| crystal | system | theory | average electron effective mass [m0] |
|---|---|---|---|
| antifluorite Na<sub>2</sub>O | 5 GPa | WC | 0.34 |